First-principles data

[r²SCAN] BiAuPd4 (C2/m, #12): DOS(EF) (with SOC) = 0.47 per eV per atom